First-principles data

We ran GGA-PBEsol on Y2CoIr2Au intermetallic in C2/m and found that its magnetic moment is 0.2 μ_B/atom. When the iron boride Fe2B in I4/mcm (+1.2% biaxial strain in the (001) plane) is calculated with TM, the magnetic moment is 1.3 μ_B/atom. Experimentally, unstrained Fe2B (I4/mcm) has a saturation moment per atom of 1.27 μB (extrapolated to 0 K). When the manganese cobalt cadmium silicide MnCoCdSi in P4mm is calculated with GGA-PBEsol, the magnetic moment is 0.6 μ_B/atom. We ran WC on Co3Mn2Al2Ni intermetallic in P-4m2 and found that its magnetic moment is 1.1 μ_B/atom. We ran HSE06 on SrCuO2 in Cmcm (+1% uniaxial strain along [010]) and found that its magnetic moment is 0.2 μ_B/atom. When VPtSe3Te in Cm (+3% biaxial strain in the (100) plane, other dimensions held) is calculated with rev-vdW-DF2, the magnetic moment is 0.2 μ_B/atom. When the cobalt iridium nickel silicide CoIrNi2Si4 in Pmm2 is calculated with LDA, the magnetic moment is 0.0 μ_B/atom. We ran r²SCAN on Ni5Ag3 intermetallic in Fmmm (-3.6% uniaxial strain along [100]) and found that its magnetic moment is 0.4 μ_B/atom. When the lead ruthenium oxide PbRuO3 in Pnma (at 8 GPa) is calculated with GGA-PBEsol (remark: doubtful: the cell's symmetry or starting geometry may have kept it from a lower structure), the magnetic moment is 0.1 μ_B/atom. When Fe2Mg2OTe3 in P-4m2 (spins up-up-down-down) is calculated with HSE06, the magnetic moment is 0.0 μ_B/atom. When Fe2Au6Ni in C2/m is calculated with r²SCAN, the magnetic moment is 0.8 μ_B/atom. When the copper nickel tin oxide Cu2NiSnO4 in P2/m (spins 90° spiral) is calculated with r²SCAN, the magnetic moment is 0.0 μ_B/atom. We ran PBEsol+SOC on NiCu intermetallic in Pm-3m and found that its magnetic moment is 0.1 μ_B/atom. When NaAgBaCoV2O8 in P3m1 is calculated with rMS-RPBEl, the magnetic moment is 0.2 μ_B/atom. When Pt5Ni intermetallic in P4/mmm (spins alternating (001) planes) is calculated with LDA (remark: doubtful), the magnetic moment is 0.0 μ_B/atom. When the hafnium ruthenium nitride Hf2Ru3N5 in I4/mmm (on the lattice of Hf2Ti3N5) is calculated with LDA, the magnetic moment is 0.1 μ_B/atom.